First-principles data

orthorhombic C$_{3}$H$_{2}$N$_{6}$O$_{2}$ (space group P2$_{1}$2$_{1}$2$_{1}$, no. 19) / r2SCAN+rVV10 / electron effective mass 15.00 m_0
ScHf2AlC (space group P4/mmm) / r2SCAN meta-GGA / volume-normalised absorption cross-section of a small spherical particle in water over 400–700 nm 7.4 μm²/μm³ / volume-normalised absorption cross-section of a small spherical particle in water over 700–1350 nm 3.6 μm²/μm³